Computed values

| Formula | Case | Method | Remark | Result |
|---|---|---|---|---|
| gaseous FeH(CO) | name: carbonylhydridoiron | B2GP-PLYP-D3(BJ)//ωB97X-D3(BJ) | not checked against measurements; spin-contaminated | vertical ionization potential 8.68 eV; adiabatic IE 8.00 eV; vertical electron affinity EA_v 0.19 eV; adiabatic electron affinity Eea 0.23 eV; vertical photodetachment energy of the anion 0.39 eV |
| gaseous SnH | name: tin monohydride | r2SCAN-D4//ωB97X-D3(BJ) | not checked against measurements | vertical ionization potential 7.46 eV; adiabatic IE 7.47 eV; vertical electron affinity EA_v 1.30 eV; adiabatic electron affinity Eea 1.32 eV; vertical photodetachment energy of the anion 1.31 eV |
| gaseous PCl2(OSiMe3) | name: dichloro(trimethylsiloxy)phosphine | PBE0-D3(BJ)//ωB97X-D3(BJ) | not checked against measurements | vertical ionization potential 9.58 eV; adiabatic IE 8.64 eV; adiabatic electron affinity Eea 0.97 eV; vertical photodetachment energy of the anion 3.16 eV |
| gaseous Ru(CO)3(NMe3) | name: tricarbonyl(trimethylamine)ruthenium | ωB97M-V//ωB97X-D3(BJ) | not checked against measurements | vertical ionization potential 7.31 eV; adiabatic IE 6.33 eV; vertical electron affinity EA_v 0.28 eV; adiabatic electron affinity Eea 0.58 eV; vertical photodetachment energy of the anion 1.25 eV |
| gaseous La(SH) | name: (sulfanyl)lanthanum | r2SCAN-D4//ωB97X-D3(BJ) | not checked against measurements; not a one-electron transition, so may not be a spectrum's first strong band | vertical ionization potential 5.60 eV |
| gaseous TiMe | name: methyltitanium | ωB97M-V//ωB97X-D3(BJ) | not checked against measurements | vertical ionization potential 6.29 eV; adiabatic IE 6.26 eV; vertical electron affinity EA_v 0.71 eV; adiabatic electron affinity Eea 0.74 eV; vertical photodetachment energy of the anion 0.75 eV |
| gaseous MnOF | name: fluorooxomanganese | B2GP-PLYP-D3(BJ)//ωB97X-D3(BJ) | not checked against measurements | vertical ionization potential 10.83 eV; adiabatic IE 10.69 eV; vertical electron affinity EA_v 2.41 eV; adiabatic electron affinity Eea 2.51 eV; vertical photodetachment energy of the anion 2.72 eV |
| gaseous Hdmae | name: 2-dimethylaminoethanol | r2SCAN-D4//ωB97X-D3(BJ) | this method's mean absolute error is over its lab check's limit | vertical ionization potential 8.44 eV |
| gaseous AgCl(CNMe) | name: chloro(methyl isocyanide)silver | ωB97M-V//ωB97X-D3(BJ) | not checked against measurements | vertical ionization potential 9.15 eV; adiabatic IE 9.08 eV; adiabatic electron affinity Eea 0.57 eV; vertical photodetachment energy of the anion 1.66 eV |
| gaseous C2HCl3 | name: trichloroethylene | CCSD(T)//ωB97X-D3(BJ) | - | vertical ionization potential 9.71 eV; adiabatic IE 9.43 eV; adiabatic electron affinity Eea 0.43 eV |
| gaseous Et2O | name: diethyl ether | PBE0-D3(BJ)//ωB97X-D3(BJ) | - | vertical ionization potential 9.49 eV; adiabatic IE 9.15 eV |
| gaseous BMe2Cl | name: chlorodimethylborane | PBE0-D3(BJ)//ωB97X-D3(BJ) | - | vertical ionization potential 10.49 eV; adiabatic IE 10.08 eV |
| gaseous AlH(NMe2)2 | name: bis(dimethylamido)hydridoaluminium | B2GP-PLYP-D3(BJ)//ωB97X-D3(BJ) | - | vertical ionization potential 7.87 eV |
| gaseous GaMe2(NHMe) | name: dimethyl(methylamido)gallium | PBE0-D3(BJ)//ωB97X-D3(BJ) | - | vertical ionization potential 8.30 eV |
| gaseous P(vinyl)2 | name: divinylphosphorus | ωB97M-V//ωB97X-D3(BJ) | not checked against measurements | vertical ionization potential 7.40 eV; adiabatic IE 7.33 eV; vertical electron affinity EA_v 1.17 eV; adiabatic electron affinity Eea 1.31 eV; vertical photodetachment energy of the anion 1.34 eV |
| gaseous Ta(NtBu)(NMe2) | name: (tert-butylimido)(dimethylamido)tantalum | r2SCAN-D4//ωB97X-D3(BJ) | not checked against measurements | vertical ionization potential 5.89 eV; adiabatic IE 5.80 eV; vertical electron affinity EA_v 0.43 eV; adiabatic electron affinity Eea 0.57 eV; vertical photodetachment energy of the anion 1.01 eV |
| gaseous MoCp2(OH) | name: bis(cyclopentadienyl)(hydroxo)molybdenum | PBE0-D3(BJ)//ωB97X-D3(BJ) | not checked against measurements | vertical ionization potential 5.75 eV; adiabatic IE 5.61 eV; adiabatic electron affinity Eea 0.69 eV; vertical photodetachment energy of the anion 0.94 eV |
| gaseous Al(NH2)3 | name: triamidoaluminium | ωB97M-V//ωB97X-D3(BJ) | - | vertical ionization potential 9.28 eV |
| gaseous Ga(OiPr) | name: isopropoxogallium | ωB97M-V//ωB97X-D3(BJ) | not checked against measurements | vertical ionization potential 9.10 eV; adiabatic IE 8.85 eV |
| gaseous SbH2(OMe) | name: dihydrido(methoxo)antimony | PBE0-D3(BJ)//ωB97X-D3(BJ) | not checked against measurements | vertical ionization potential 9.76 eV; adiabatic IE 8.92 eV; adiabatic electron affinity Eea 0.11 eV; vertical photodetachment energy of the anion 0.55 eV |
| gaseous Zr(NMe2) | name: (dimethylamido)zirconium | PBE0-D3(BJ)//ωB97X-D3(BJ) | not checked against measurements; a ground state's spin is unsure | vertical ionization potential 5.59 eV; adiabatic IP (cation undergoes rearrangement) 5.50 eV; vertical electron affinity EA_v 0.45 eV; adiabatic electron affinity Eea 0.56 eV |
| gaseous Ir(hfac)(CO) | name: carbonyl(hexafluoroacetylacetonato)iridium | ωB97M-V//ωB97X-D3(BJ) | not checked against measurements | vertical ionization potential 8.39 eV; adiabatic IE 8.21 eV; vertical electron affinity EA_v 1.91 eV; adiabatic electron affinity Eea 2.44 eV; vertical photodetachment energy of the anion 2.94 eV |
| gaseous C2H5I | name: iodoethane | CCSD(T)//ωB97X-D3(BJ) | - | vertical ionization potential 9.27 eV; adiabatic IE 9.19 eV |
| gaseous RuO2 | name: ruthenium dioxide | ωB97M-V//ωB97X-D3(BJ) | unsure, as CCSD(T) disagrees | vertical ionization potential 10.41 eV |